HSE06 on r2SCAN geometries gives copper interstitial at the In-core 30-degree Shockley partial in indium phosphide (space group No. 216) (Burgers vector 1/6⟨112⟩, line along ⟨110⟩, glide plane (111), core structure: glide set, with its core atoms paired along the line, one defect per 16.7 Å of line) (remark: not checked against measurements) a ground-state charge of the core-segregated defect, Fermi level 65% of the gap above the valence band edge of 1 e and a most stable charge state in the bulk with the Fermi level 65% of the way up the gap of 1 e.